* orthorhombic F₈FeMg₃ (space group Cmmm, No. 65): GGA-PBEsol magnetic moment per atom 0.3 μB/atom
* tetragonal HfO₆Pb₂Ti (space group P4mm, No. 99): PBE0 computed direct band gap 4.717 eV